Within r2SCAN+rVV10, Ca3Mn3SnGe2 in Cmme is found to have a calculated band gap of 0.2 eV.